Task: estimate the LDA result for CaSnTi2O6 [Amm2, No. 38].
Answer: electron band mass 1.14 mₑ

Task: estimate the WC result for SnSi3 [Cmcm, No. 63] ((100)-plane biaxial strain: -0.75%).
Answer: density of electronic states g(E) within roughly 0.2 eV on either side of the Fermi level 0.192 states/eV per atom

Task: estimate the OFR2 result for ScAlN2 [P3m1, No. 156].
Answer: computed Eg 3.3 eV

Task: estimate the PBEsol+DMFT result for ZrAl2Mn3 [P4/mmm].
Answer: largest local d moment surviving at long times in the paramagnet 2.848 μB and largest instantaneous d-shell moment m_inst 3.160 μB